a mean-field microkinetic model on rev-vdW-DF2 (worse than guessing on published processes) gives thermal ALD, film: CoSi2, starting surface: CoSi2(111), Si-terminated, pulse sequence: Co(CO)3(NO), SiH3Cl (doses: 10 Pa for 2 s then 100 Pa for 10 s, with 5 s purges) (remark: this model missed its lab check; the model has no sink for the precursor's carbon, so any that stays limits growth; saturation is unsure, as dense layers rebuild the surface; no growth of CoSi2, with solid Si3N4 favoured; that may be false, as this functional puts deposition too far uphill) a net Co growth per cycle (100 °C) of 0.00 atoms/nm², a net Si growth per cycle (100 °C) of 0.00 atoms/nm² and a net Si growth per cycle (200 °C) of 0.0064 atoms/nm².